According to ωB97M-V//r2SCAN+rVV10, the reaction O-SiCl3* + H2O → O-SiCl2(OH)* + HCl (co-reactant's ligand exchange; following O-H* + SiCl4 → O-SiCl3* + HCl; the grafted Si is bonded to one O of the surface) on a-SiO2 surface, OH coverage 4.1 nm⁻² (1.45 nm² cell) (remark: r2SCAN+rVV10 missed its lab check on barriers; a higher saddle may lie on the way; one patch of a glass that a learned potential made) has an activation barrier (from the adsorbed state) of 0.87 eV, a transition-state energy (relative to the separated reactants) of 0.35 eV and a reverse barrier (from the adsorbed products) of 0.81 eV.

At the HSE06-D3(BJ)//r2SCAN+rVV10 level, the reaction C2H2(g) → C2H2* (addition to dangling bonds; one C atom bonds to each site) at neighbouring atoms of two dimers in one row (bare Si and bare Si) on 2×1-reconstructed clean Si(001) (2.36 nm² cell) (remark: r2SCAN+rVV10 missed its lab check on barriers; a barrierless path may exist; a higher saddle may lie on the way; a state with two lone dangling bonds may have a lower, spin-polarized form; other bonds change too; the saddle may be that of another motion) shows an activation barrier (from the start of the path) of 0.80 eV, a transition-state energy (relative to the separated reactants) of -0.49 eV and a reverse barrier of 2.43 eV.